Calculated properties

CuLiP4Rb4Sc2 (#23) | r²SCAN+rVV10 | shear modulus: 16 GPa | Young's modulus: 41 GPa
In13CmSe21 (P1) | HSE06 | computed band gap: 1.36 eV
Ca6NaO8 (#129) | r²SCAN+U | formation energy: -2.80 eV/atom
intermetallic Y6Pd16Al7 (#225) | r2SCAN | magnetic moment: 0.00 μB/atom